Calculated properties

compound; system; functional; remark; ²⁷Al quadrupolar coupling constant [MHz]; ∫(ρ↑ − ρ↓) dV over the atom's Voronoi cell [electrons]
θ-Al2O3; vacancy–vacancy defect pair (VO–VAl), charge +2, spin 3/2, on the Al site with 4 O at a mean 1.77 Å and the O site with 3 Al at a mean 1.83 Å, about Cs symmetry, nucleus: Al with 4 O at 1.75 to 1.80 Å, 3.39 Å from the atom with the most spin, mean of 2 alike; r2SCAN on HSE06 geometries; the ground state is unsure; -8.03; -0.003